compound & space group & method & result \\
\hline
tetragonal ScCo₄Ge₂ & No. 136 & r²SCAN & shortest Co–Ge distance 2.37 Å; shortest Sc–Ge distance 2.82 Å \\
tetragonal BaAuIn₂Ge & No. 107 & r²SCAN & shortest Au–Ge distance 2.58 Å; shortest Au–In distance 2.81 Å; shortest Ba–Ge distance 3.52 Å \\
orthorhombic Zr₃Ti₂Zn₃ & No. 71 & r²SCAN & shortest Ti–Zn distance 2.73 Å; shortest Zr–Zn distance 2.85 Å \\
C15H9N3O2 & P-1 & r²SCAN+rVV10 & shortest H–N distance 1.03 Å; shortest C–H distance 1.08 Å; shortest C–O distance 1.21 Å; shortest C–N distance 1.30 Å; shortest C–C bond length 1.38 Å \\
hexagonal CsMo₃Te₃ & No. 176 & r²SCAN+rVV10 & shortest Mo–Mo bond length 2.64 Å; shortest Mo–Te distance 2.82 Å; shortest Cs–Te distance 3.83 Å \\
cubic HfVMn₂ & No. 225 & r²SCAN & shortest Hf–Mn distance 2.73 Å; shortest V–Mn distance 2.73 Å \\
rhombohedral ScZr₄Ni₅Sn₅ & No. 160 & r²SCAN & shortest Ni–Sn distance 2.63 Å; shortest Zr–Ni distance 2.63 Å; shortest Sc–Ni distance 2.66 Å \\
cubic Cs₂RbCuF₆ & No. 225 & r²SCAN & shortest Cu–F distance 1.90 Å; shortest Rb–F distance 2.66 Å; shortest Cs–F distance 3.25 Å \\
monoclinic C₁₁H₁₃NO & No. 4 & r²SCAN+rVV10 & shortest H–N distance 1.01 Å; shortest C–H distance 1.08 Å; shortest C–O distance 1.37 Å; shortest C–C bond length 1.38 Å; shortest C–N distance 1.38 Å \\
KTlTeF6 & P-31c & r²SCAN & shortest Te–F distance 2.08 Å; shortest K–F distance 2.68 Å; shortest Tl–F distance 2.80 Å \\
tetragonal Ti₅Zn₂In & No. 139 & r²SCAN & shortest Ti–Zn distance 2.77 Å; shortest Ti–In distance 2.87 Å \\
CaLaAl4 & F-43m & r²SCAN & shortest Al–Al bond length 2.84 Å; shortest Ca–Al distance 3.34 Å; shortest La–Al distance 3.34 Å \\